Simulation summary

Zr₂SiSe in P6₃/mmc; r2SCAN; volume per atom 20.3 Å^3/atom
V₂O₅ (vanadium pentoxide) in Pnma; r2SCAN+rVV10; density 3.49 g/cm^3; E_hull (compound itself excluded from the hull) 13 meV atom⁻¹; cohesive energy 5.91 eV atom⁻¹; vs experimental value: V2O5 (Pmmn): cohesive energy 5.56 eV per atom; V2O5 (orthorhombic, Pmmn): density 3.35 g/cm³
Au₃Ac₃As₄ in I4̄3d; r2SCAN; incompressibility 78 GPa
ScSbO₄ in Cmmm, temperature: 300; r2SCAN; largest principal value of the r2SCAN BTE lattice thermal conductivity tensor at 300 K 52.52 W/(m K); direction-averaged phonon thermal conductivity of the isotopically pure crystal at 300 K from the Boltzmann transport equation with r2SCAN 34.62 W/(m K); fractional four-phonon contribution to the inverse lifetime of heat-carrying phonons at 300 K from Boltzmann transport theory at the r2SCAN level 3.6 %; κ-weighted median phonon MFP (r2SCAN, BTE, 300 K) 66.0 nm; κ_lat along the a axis at 300 K from the phonon Boltzmann equation in r2SCAN 20.12 W/(m K); κL along b at 300 K (r2SCAN, phonon BTE) 30.65 W/(m K)
BaNiO₃ (barium nickelate) in Pnma, non-spin-polarized; r2SCAN+U; density 6.12 g/cm^3
Sc₄As₃S in Cmmm; r2SCAN; modulus of elasticity in shear 66 GPa; elastic modulus 160 GPa
MnCoNaGeO₆ in P312; r2SCAN; density 4.32 g/cm^3; E_hull (compound itself excluded from the hull) 12 meV atom⁻¹; cohesive energy 4.79 eV atom⁻¹
Mg₂YLa₂(101) in I4/mmm; r2SCAN; surface energy σ 0.91 J m-2
Zn₃Ag₈Si₂ in I4̄3m; r2SCAN; formation energy from the elements 0.13 eV atom⁻¹
SnPd₅Si(112) in P4/mmm; r2SCAN; work function Φ 4.76 eV
ScTaIr2BiSb in I-4; r2SCAN; formation energy from the elements -0.73 eV atom⁻¹
Sn₂TlBr₅ in P2₁/c; r2SCAN+rVV10; formation energy from the elements -0.88 eV atom⁻¹